First-principles data

monoclinic SbNO (Cc)
functional: PBEsol
calculated VBM–CBM gap: 1.2 eV

rhombohedral MgS2C2O6F6 (R-3), ultrathin sheet, layer count 2
functional: r2SCAN+D3(BJ)
conduction-band effective mass: 0.74 m0

orthorhombic AgCo2NiF8 (Cmmm)
functional: SevenNet-0 (machine-learned potential)
remark: not the ground state
min. optical phonon freq. at Γ (imag. as negative): 53.35 cm-1

hexagonal Mn4NiAuN2(11-20) surface (P-6m2), 7.0 Å slab
functional: SevenNet-0 (machine-learned potential)
γ_surf: 1.0 J m-2

Ti2V2CN3 (R-3m), (11-20) surface, 7.4 Å film
functional: HSE06
electron work function: 3.4 eV

monoclinic Sb3AsTe3 (C2/m)
functional: BEEF-vdW
density of states within about 0.4 eV of the Fermi energy: 0.181 states/eV per atom

tetragonal Hf4ZrFe5 (P4/mmm)
functional: HSE06
remark: doubtful: it includes the strain energy of another functional's geometry
E_form: 0.1 eV per atom

tetragonal Y2InSn2(1 0 0) surface (P4/mbm), 7.7 Å slab
functional: r2SCAN+D3(BJ)-ATM
remark: doubtful
density of states within about 0.2 eV of the Fermi energy: 0.442 states/eV per atom

monoclinic In2GaP2As (Cm), substitutional lead on the indium site (next to 1 As and 3 P), sublattice concentration 1/12
functional: PET-OMat-S+D3(BJ) (machine-learned potential)
substitutional energy: 1.2 eV

Au2Al (I41/amd), (001) surface, 11.4 Å film
functional: r²SCAN
remark: doubtful
γ_surf: 0.6 J m-2

2H-CuAlO2 (P6_3/mmc), substitutional sulfur on the oxygen site, sublattice concentration 1/16
functional: AK13
calculated largest energy gap near the Fermi level: 2.307 eV
calculated energy gap between occupied and unoccupied states: 2.307 eV

trigonal NiSe (P-3m1), ultrathin sheet, layer count 4
functional: HSE06
electron work function: 5.0 eV